Task: estimate the hybrid DFT (HSE06) result for a neutral thallium interstitial in monoclinic TlCr5Se8 [C2/m] (28-atom cell).
Answer: theoretical largest gap near EF 0.438 eV, theoretical E_LUMO − E_HOMO 0.000 eV, M_tot per cell 31 Bohr magnetons and largest on-site spin moment 3.294 Bohr magnetons